Simulation summary

monoclinic Tl4Cr2F2ICl5 (C2/m, monoclinic) / r2SCAN meta-GGA / volume per atom 26 Å3/atom
Pt5SSe9 (P3m1), neutral Se interstitial, 45-atom cell, from the pure elements / optB88-vdW (remark: doubtful: it includes the strain energy of another functional's geometry) / defect formation energy 2.4 eV